Simulation summary

cyclo[CH(SiI)CHCHCHCH] adsorbed on Co/Si-terminated CoSi2(110) / rev-vdW-DF2 / shortest bond from adsorbate Si to surface Co 2.22 Å / shortest bond from adsorbate Si to surface Si 2.36 Å / shortest bond from adsorbate C to surface Si 1.98 Å / shortest bond from adsorbate C to surface Co 2.10 Å / I-Si bond length within the adsorbate 2.49 Å / Si-C bond length within the adsorbate 1.90 Å